| compound | symmetry | case | method | remark | result |
|---|---|---|---|---|---|
| monoclinic hafnium oxide | - | Pb-on-Hf substitution (PbHf), charge -1, spin 1/2, about C1 symmetry, nucleus: Pb with 7 O at 2.16 to 2.46 Å, part of the defect and with the most spin | PBEsol on HSE06 geometries | this charge is never the stable one | spin density integrated over the atom's Voronoi cell 0.294 electrons |
| zincblende gallium phosphide | F-43m | Nb-on-Ga substitution (NbGa), charge +1, spin 1/2, about D2d symmetry, nucleus: Nb with 4 P at 2.42 Å, part of the defect and with the most spin | r²SCAN on HSE06 geometries | - | spin density integrated over the atom's Voronoi cell 0.792 electrons |
| diamond cubic silicon | Fd-3m | Mn–Au defect pair (Mn_i–Au_Si), charge 0, spin 2, about Cs symmetry, nucleus: Si with 3 Si at 2.33 to 2.38 Å, 1 Au at 2.44 Å and 1 Mn at 2.77 Å, 2.77 Å from the atom with the most spin | PBEsol on HSE06 geometries | sensitive to the k-mesh | spin density integrated over the atom's Voronoi cell 0.080 electrons |
| sapphire (alumina) | - | Tc-on-Al substitution (TcAl), charge +2, spin 1, about C1 symmetry, nucleus: Tc with 6 O at 1.85 to 1.99 Å, part of the defect and with the most spin | DFT-HSE06 | - | spin density integrated over the atom's Voronoi cell 1.546 electrons; local s-channel spin population (PAW-sphere projection) 0.007 electrons; l = 1 component of the spin population in the atom's PAW sphere 0.006 electrons; d-orbital spin population in the atom's PAW sphere 1.511 electrons; f-projected spin magnetization within the atom's PAW sphere 0.002 electrons |
| HfSiO4 | I41/amd | Al on Si's site next to Y on Hf's site, charge -1, spin 1/2, about Cs symmetry, nucleus: Hf with 8 O at 2.09 to 2.26 Å, 2.26 Å from the atom with the most spin | DFT-HSE06 | - | spin density integrated over the atom's Voronoi cell -0.011 electrons; l = 1 component of the spin population in the atom's PAW sphere -0.001 electrons; d-orbital spin population in the atom's PAW sphere -0.011 electrons |
| cubic yttrium oxide | - | H–N defect pair (H_i–N_O), charge -1, spin 1/2, about C1 symmetry, nucleus: Y with 6 O at 2.24 to 2.39 Å, 3.78 Å from the atom with the most spin | DFT-HSE06 | this charge is never the stable one | spin density integrated over the atom's Voronoi cell 0.142 electrons; local s-channel spin population (PAW-sphere projection) 0.006 electrons; l = 1 component of the spin population in the atom's PAW sphere 0.021 electrons; d-orbital spin population in the atom's PAW sphere 0.067 electrons; f-projected spin magnetization within the atom's PAW sphere 0.004 electrons |
| wurtzite gallium nitride | P6_3mc | N–Fe defect pair (N_i–Fe_Ga), charge -1, spin 3/2, about Cs symmetry, nucleus: Fe with 5 N at 1.91 to 2.10 Å, part of the defect and with the most spin | DD-PBE0 on HSE06 geometries | - | spin density integrated over the atom's Voronoi cell 2.963 electrons |
| HfZrO4 (HZO) | Pc | Y–W defect pair (YHf–WHf), polar orthorhombic phase, Hf and Zr in alternate (001) planes, charge 0, spin 1/2, about C1 symmetry, nucleus: W with 7 O at 1.89 to 2.25 Å, part of the defect and with the most spin | DD-PBE0 on HSE06 geometries | - | spin density integrated over the atom's Voronoi cell 0.737 electrons |
| hexagonal lanthanum oxide | P-3m1 | Zr–F defect pair (ZrLa–FO), charge +1, spin 1/2, on the O site with 6 La at a mean 2.73 Å, about C1 symmetry, nucleus: Zr with 5 O at 2.06 to 2.16 Å, part of the defect and with the most spin | DFT-HSE06 | - | spin density integrated over the atom's Voronoi cell 0.317 electrons; local s-channel spin population (PAW-sphere projection) 0.031 electrons; l = 1 component of the spin population in the atom's PAW sphere 0.002 electrons; d-orbital spin population in the atom's PAW sphere 0.170 electrons; f-projected spin magnetization within the atom's PAW sphere 0.001 electrons |
| Si2N2O (disilicon dinitride oxide) | Cmc2_1 | B–Al defect pair (BSi–AlSi), charge 0, spin 1, about C1 symmetry, nucleus: Si with 1 O at 1.62 Å and 3 N at 1.66 to 1.82 Å, 3.23 Å from the atom with the most spin | DD-PBE0 on HSE06 geometries | - | spin density integrated over the atom's Voronoi cell -0.007 electrons |
| zincblende gallium arsenide | F-43m | vacancy–Se defect pair (VGa–SeAs), charge -1, spin 1/2, about Cs symmetry, nucleus: As with 4 Ga at 2.45 to 2.47 Å, 4.16 Å from the atom with the most spin, mean of 2 alike | DFT-HSE06 | probably depends on the cell's size | spin density integrated over the atom's Voronoi cell 0.022 electrons; l = 1 component of the spin population in the atom's PAW sphere 0.013 electrons |
| 4H-silicon carbide | P6_3mc | Rh interstitial (Rh_i), 4H polytype, charge +2, spin 1/2, about Cs symmetry, nucleus: Si with 4 C at 1.87 to 1.90 Å, 4.02 Å from the atom with the most spin, mean of 2 alike | DD-PBE0 on HSE06 geometries | - | spin density integrated over the atom's Voronoi cell 0.007 electrons |
| α-quartz silica | P3_221 | Sn–S defect pair (SnSi–SO), charge +1, spin 1/2, about C1 symmetry, nucleus: Si with 3 O at 1.58 to 1.59 Å and 1 S at 2.17 Å, 2.17 Å from the atom with the most spin | r²SCAN on HSE06 geometries | - | spin density integrated over the atom's Voronoi cell -0.004 electrons |
| zincblende SiGe | F-43m | Ag-on-Si substitution (AgSi), an ordered alloy, charge -2, spin 1/2, about C1 symmetry, nucleus: Ge with 4 Si at 2.40 to 2.41 Å, 3.89 Å from the atom with the most spin | PBEsol on HSE06 geometries | - | spin density integrated over the atom's Voronoi cell 0.027 electrons |
| diamond-cubic germanium | Fd-3m | O–N defect pair (O_i–N_Ge), at the measured lattice, charge 0, spin 1/2, about C1 symmetry, nucleus: Ge with 4 Ge at 2.44 to 2.45 Å, 2.45 Å from the atom with the most spin | DFT-HSE06 | - | spin density integrated over the atom's Voronoi cell 0.046 electrons; local s-channel spin population (PAW-sphere projection) 0.001 electrons; l = 1 component of the spin population in the atom's PAW sphere 0.015 electrons; d-orbital spin population in the atom's PAW sphere 0.004 electrons |
| zircon (ZrSiO4) | - | Y–Al defect pair (YZr–AlSi), charge -1, spin 1/2, about Cs symmetry, nucleus: Si with 4 O at 1.62 to 1.63 Å, 3.51 Å from the atom with the most spin, mean of 2 alike | DD-PBE0 on HSE06 geometries | - | spin density integrated over the atom's Voronoi cell 0.000 electrons |